{"formula": "ScZr2N3", "sg": "P-3m1", "xc": "DFT (PBEsol)", "B_0 [GPa]": 249}
{"formula": "HfSeS", "sg": "P2/m", "xc": "rVV10", "remark": "doubtful: two programs disagree under rVV10", "orientation-averaged phonon thermal conductivity at 300 K [W m⁻¹ K⁻¹]": 6.389, "isotropic average of the lattice thermal conductivity tensor at 300 K in the absence of isotopic disorder [W m⁻¹ K⁻¹]": 6.427}
{"formula": "SrInClBr2", "sg": "P21/m", "xc": "DFT (PBEsol)", "lowest ω_opt(Γ) (< 0 if imaginary) [cm-1]": 27.64, "mean high-frequency relative permittivity": 4.069, "static refractive index n(0) averaged over directions": 2.017}
{"formula": "copper cobalt tin sulfide (Cu2CoSnS4)", "sg": "I-42m", "xc": "MGGAC", "remark": "not the ground state", "net magnetization [μB/atom]": 0.38}
{"formula": "MoRu", "sg": "Pmma", "xc": "PET-OMAD-S (machine-learned potential)", "Voigt–Reuss–Hill shear modulus [GPa]": 103.0, "Young's modulus (Voigt–Reuss–Hill average) [GPa]": 275.8, "Voigt-Reuss-Hill Poisson ratio ν_VRH": 0.339, "longitudinal sound velocity v_l (polycrystalline) [km s⁻¹]": 6.080, "aggregate shear-wave velocity V_S [km s⁻¹]": 2.998, "Θ_D (elastic) [K]": 413.0}
{"formula": "Ti6Nb3NiPd2", "sg": "Cmmm", "case": "[100], [001] shear strain component = +2.25%", "xc": "PET-OMat-S (machine-learned potential)", "remark": "without LO-TO splitting", "highest Γ-point phonon frequency [cm-1]": 253}
{"formula": "NiPtCuAl", "sg": "Pmmm", "xc": "HSE06 hybrid DFT", "density of states within about 0.2 eV of the Fermi energy [states/eV per atom]": 0.217, "Voigt–Reuss–Hill shear modulus [GPa]": 86.40, "Young's modulus (Voigt–Reuss–Hill average) [GPa]": 225.3, "Voigt-Reuss-Hill Poisson ratio ν_VRH": 0.304, "longitudinal sound velocity v_l (polycrystalline) [km s⁻¹]": 5.206, "aggregate shear-wave velocity V_S [km s⁻¹]": 2.763}
{"formula": "rock-salt cadmium sulfide", "sg": "Fm-3m", "case": "+3% (111) biaxial strain", "xc": "MACE-MPA-0 (machine-learned potential)", "energy relative to the unstrained structure [meV/atom]": 12.72, "mean in-plane stress σ_∥ (positive = tensile) [GPa]": 3.155}
{"formula": "InGaB3As5", "sg": "Cm", "xc": "r2SCAN+D3(BJ)-ATM", "electron band mass [mₑ]": 0.36}
{"formula": "copper(II) selenide (CuSe)", "sg": "Pmmn", "xc": "DFT-LDA", "density of states within about 0.2 eV of the Fermi energy [states/eV per atom]": 0.475}
{"formula": "Mg2NBr", "sg": "R-3m", "xc": "DFT-LDA", "average volume per atom [Å^3/atom]": 14.8}
{"formula": "Ag2ZnPbS4", "sg": "I-4", "xc": "SevenNet-0 (machine-learned potential)", "average volume per atom [Å^3/atom]": 24.4}
{"formula": "zinc telluride (ZnTe)", "case": "uniaxial strain ∥ [111]: +0.8%", "xc": "GLLB-SC", "computed VBM–CBM gap [eV]": 1.90, "experimental value": "unstrained ZnTe (cubic, F-43m): band gap 2.26 eV (300 K)"}
{"formula": "Pb6CdSe7", "sg": "I4/mmm", "xc": "r2SCAN meta-GGA", "average volume per atom [Å^3/atom]": 28.7}
{"formula": "ordered Si0.5Ge0.5", "sg": "P-3m1", "case": "-1.5% (0001) biaxial strain", "xc": "GFN1-xTB (tight binding)", "energy relative to the unstrained structure [meV/atom]": 5.794, "mean in-plane stress σ_∥ (positive = tensile) [GPa]": -2.730}
{"formula": "SrZn2Ge2", "sg": "P-3m1", "case": "in the unit cell of SrSn2Ge2", "xc": "DFT (PBEsol)", "product of resistivity and electron mean free path along the c direction [10⁻¹⁶ Ω m²]": 20.19}
{"formula": "Ti2RhC", "sg": "P63/mmc", "xc": "r2SCAN meta-GGA", "density of states within about 0.2 eV of the Fermi energy [states/eV per atom]": 0.468}
{"formula": "Al2AsSb", "sg": "P3m1", "xc": "r2SCAN meta-GGA", "lattice parameter a [Å]": 4.180, "unit cell dimension c [Å]": 6.903, "density ρ [g/cm^3]": 3.985, "average nearest-neighbor distance [Å]": 2.522, "minimum first-shell coordination distance d_min of Al [Å]": 2.473, "longest Al–neighbour distance in the first coordination sphere [Å]": 2.674}
{"formula": "SrCu2", "sg": "Fd-3m", "xc": "WC", "remark": "doubtful: it includes the strain energy of another functional's geometry", "E_form [eV per atom]": 0.08}
{"formula": "Ni5Si", "sg": "C2/m", "xc": "SevenNet-l3i5 (machine-learned potential)", "average volume per atom [Å^3/atom]": 10.7}
{"formula": "monocalcium aluminate (CaAl2O4)", "sg": "Fd-3m", "xc": "r2SCAN meta-GGA", "lowest ω_opt(Γ) (< 0 if imaginary) [cm-1]": 230.9, "mean high-frequency relative permittivity": 3.143, "static refractive index n(0) averaged over directions": 1.773, "birefringence (n_e − n_o)": 0.000, "experimental value": "CaAl2O4 (P21/c): refractive index 1.643 (at 589 nm), size of the birefringence 0.02 (single crystal, at 589 nm)"}
{"formula": "α-iron disilicide", "case": "uniaxial strain ∥ [001]: +1%", "xc": "PET-OMat-S (machine-learned potential)", "energy relative to the unstrained structure [meV/atom]": 1.675, "axial stress under uniaxial loading (tensile positive) [GPa]": 4.192}
{"formula": "ordered In0.75Al0.25Bi", "sg": "R3m", "xc": "r2SCAN meta-GGA", "computed VBM–CBM gap [eV]": 0.00}
{"formula": "R-niobium pentoxide", "case": "uniaxial strain ∥ [001]: -3%", "xc": "r2SCAN meta-GGA", "remark": "doubtful", "lowest ω_opt(Γ) (< 0 if imaginary) [cm-1]": 58.94}
{"formula": "Pb2ZnSnTe4", "sg": "P4mm", "xc": "BLYP+SOC", "density of states within about 0.2 eV of the Fermi energy [states/eV per atom]": 0.200}
{"formula": "Cd3ZnSTe3", "sg": "R3m", "xc": "Stillinger-Weber (force field)", "remark": "without LO-TO splitting", "highest Γ-point phonon frequency [cm-1]": 341}
{"formula": "HfFe4Pd", "sg": "F-43m", "case": "+6.75% shear strain between [110] and [001]", "xc": "r2SCAN meta-GGA", "lowest ω_opt(Γ) (< 0 if imaginary) [cm-1]": 109.0}
{"formula": "Ti3S2Se4", "sg": "P3m1", "case": "-0.5% (0001) biaxial strain", "xc": "DFT-LDA", "density of states within about 0.2 eV of the Fermi energy [states/eV per atom]": 0.321, "energy relative to the unstrained structure [meV/atom]": 0.556, "mean in-plane stress σ_∥ (positive = tensile) [GPa]": -0.828}
{"formula": "Zr2Mo2CN3", "sg": "Cmmm", "case": "in the unit cell of Zr2Nb2CN3", "xc": "PBEsol+DMFT", "largest long-lived d-shell local moment in the paramagnetic state [μB]": 0.248, "max. instantaneous d moment [μB]": 1.733, "m*/m_band": 1.211}
{"formula": "Nb5Cu", "sg": "Cmmm", "xc": "WC", "density of states within about 0.2 eV of the Fermi energy [states/eV per atom]": 1.087}
{"formula": "Nb5Mn", "sg": "Cmmm", "xc": "HSE06 hybrid DFT", "E_form [eV per atom]": 0.26}
{"formula": "orthorhombic lanthanum gallate", "sg": "Pnma", "case": "+1.5% (001) biaxial strain", "xc": "r2SCAN meta-GGA", "remark": "without LO-TO splitting", "highest Γ-point phonon frequency [cm-1]": 683}